| compound | symmetry | case | functional | result |
|---|---|---|---|---|
| NiCu₂Al | Cmmm | - | PET-OMat-S (machine-learned potential) | VRH shear modulus G 41.33 GPa; VRH-averaged elastic modulus E 113.0 GPa; Hill-averaged Poisson ratio 0.368; longitudinal sound velocity vl (polycrystalline) 5.206 km/s; shear sound speed (polycrystalline) 2.382 km/s; ΘD (elastic) 347.9 K |
| ordered W₀.₅Mo₀.₅Ge₀.₅Si₁.₅ | Amm2 | - | DFT-PBEsol | maximum distance from Si to its first-shell neighbors 2.700 Å |
| ScTaO₄ (scandium tantalate) | P4̄m2 | - | SevenNet-l3i5+D3(BJ) (machine-learned potential) | average volume per atom 10.5 Å3/atom |
| RbLaCuO₃ | Imm2 | 8 GPa | DFT-PBEsol | maximum distance from La to its first-shell neighbors 2.652 Å; ΔV/V -6.762 % |